Simulation summary

Q: What does DFT (LDA) give for polar orthorhombic (Pca21) HfO2 with uncompensated vacancies on 3.12% of the O sites ((111) film at 0% biaxial strain, Hf32O62 cell, single domain, axis 1 the long one and 3 along the polarization as counted from fluorite) (remark: not checked against measurements)?
A: The elastic constant C44 is 95 GPa, the elastic constant C55 is 102 GPa and the elastic constant C66 is 144 GPa.

Q: What does HSE06 on r²SCAN+rVV10 geometries give for zinc blende ZnO with uncompensated vacancies on 2.08% of the O sites (stress-free, Zn48O47 cell) (remark: this method missed its lab check)?
A: The calculated band gap (counting any defect levels) is 2.4 eV.

Q: What does B2GP-PLYP-D3(BJ)//ωB97X-D3(BJ) give for gaseous GaMe2(CH2Ph) (name: (benzyl)dimethylgallium)?
A: The vertical ionization energy is 8.04 eV.

Q: What does LDA on r²SCAN+rVV10 geometries give for a shorted metal-insulator-metal capacitor with NiAl(110) electrodes and a wurtzite GaN(0001) dielectric (8 cation layers thick, CsCl-type NiAl strained to match the film, abrupt interfaces, single domain) (remark: the same calculation in HSE06 missed its lab check; a band edge is near the Fermi level in r2SCAN+rVV10, so carriers may spill into the film; in GaN, electron barriers came out too high and hole barriers too low)?
A: The electron barrier (interface that the polarization points away from) is 0.16 eV, the electron barrier (interface that the polarization points toward) is 0.92 eV, the hole barrier (interface that the polarization points away from) is 1.80 eV and the hole barrier (interface that the polarization points toward) is 1.04 eV.